Computed values

## MgCd₃Te₄ (space group P4̄3m), Hᵢ defect
r2SCAN+rVV10 with HSE06 band edges results
transition level above valence band (+1/-1): 1.15 eV
transition level below conduction band (+1/-1): 0.85 eV

## CuP2Se (space group Pbca), P vacancy, site 8c at 0.2 0.52 1.0
HSE06 results
transition level above valence band (-1/-2): 1.11 eV
transition level below conduction band (-1/-2): 0.35 eV

## Ga₅P₃Se₃ (space group Pmm2), N_{Se} defect, 2h site at (0.5, 0.34, 0.73)
r2SCAN with HSE06 band edges results
remark: further charges may be stable
transition level above valence band (0/-1): 0.49 eV
transition level below conduction band (0/-1): 1.10 eV

## beta-trilithium tantalate (space group C2/c), W_{Ta} defect
DD-RSH-CAM results
transition level above valence band (-2/-3): 6.74 eV
transition level below conduction band (-2/-3): 1.21 eV

## o'-phosphorus(V) oxide, C_{O} defect, crystallographic site 8d, x/a = 0.13, y/b = 0.0, z/c = 0.29
r2SCAN+rVV10 with HSE06 band edges results
transition level above valence band (+2/+1): 0.62 eV
transition level below conduction band (+2/+1): 6.81 eV
transition level above valence band (+1/0): 2.95 eV
transition level below conduction band (+1/0): 4.49 eV
transition level above valence band (0/-1): 4.46 eV
transition level below conduction band (0/-1): 2.97 eV

## Ba2Mg3F10 (space group C2/m), interstitial Mg
r2SCAN with HSE06 band edges results
remark: further charges may be stable
transition level above valence band (+2/+1): 8.33 eV
transition level below conduction band (+2/+1): 1.16 eV
transition level above valence band (+1/0): 8.69 eV
transition level below conduction band (+1/0): 0.79 eV

## Cd₂GeSiP₄ (space group I4̄), Ge_{Cd} defect, crystallographic site 2a located at 0, 0, 0
r2SCAN with HSE06 band edges results
transition level above valence band (+2/+1): 0.84 eV
transition level below conduction band (+2/+1): 1.24 eV
transition level above valence band (+1/0): 1.14 eV
transition level below conduction band (+1/0): 0.94 eV

## hafnium orthosilicate (space group I4₁/amd), La_{Hf}-Y_{Hf} complex
PBE0 results
remark: a lower state of La_Hf–Y_Hf(+1) may be missing
transition level above valence band (+1/0): 0.62 eV

## monoclinic ZrO2 (space group P21/c), Ge on Zr's site next to Ti on Zr's site
r²SCAN results
transition level above valence band (+1/0): 0.17 eV
transition level above valence band (0/-2): 3.02 eV
transition level above valence band (-2/-3): 3.68 eV

## Cu₂In₂TeS₃ (space group C2), V_{Te} defect
r2SCAN with HSE06 band edges results
transition level above valence band (+2/0): 0.02 eV
transition level below conduction band (+2/0): 1.03 eV

## tungsten disulphide (space group P6̄m2), Hᵢ defect
r2SCAN+rVV10 with HSE06 band edges results
transition level above valence band (+1/0): 1.08 eV
transition level below conduction band (+1/0): 0.61 eV
transition level above valence band (0/-1): 1.44 eV
transition level below conduction band (0/-1): 0.24 eV

## calcium-ferrite-type CaCo₂O₄, N_{O} defect, crystallographic site 4c, frac. coords. [0.08, 0.25, 0.57]
HSE06 results
transition level above valence band (0/-1): 1.70 eV
transition level below conduction band (0/-1): 1.86 eV